Computed values

| Formula | Space group | Theory | Result |
|---|---|---|---|
| rhombohedral NaTlIBr | R3m, #160 | r²SCAN+rVV10 | ab-plane hole mass 2.1 m_0; m*_h,∥c 0.48 m_0 |
| triclinic TlFeTiS3 | P-1, #2 | r2SCAN meta-GGA | hole effective mass m_h* at 9° from the (001) normal 3.2 m_0; m*_h (13° off [1−10]) 7.0 m_0; m_h* along [110] 46 m_0 |